Simulation summary

Compound & Symmetry & Case & Theory & Average volume per atom [Å3/atom] \\
\hline
Th3P4-type trititanium tetranitride & - & - & DFT (PBEsol) & 8.6 \\
ZrMoS$_{4}$ & Pmmn & uniaxially strained by +2.4% along [100] & r2SCAN+D3(BJ) & 20.1 \\